First-principles data

niobium at the Σ3 (110) twist boundary in body-centered cubic molybdenum, most stable site, solute coverage of 1 atom per 0.84 nm²
functional: r2SCAN
shortest Nb-Mo distance from the solute: 2.73 Å
Bader charge of the Nb solute: 0.68 e
Voronoi volume of the Nb solute: 15.9 Å³